Simulation summary

Gd3AlO6 (gadolinium aluminum oxide) [Cmc2_1] / r²SCAN / frequency of the lowest Γ-point optical mode 73 cm-1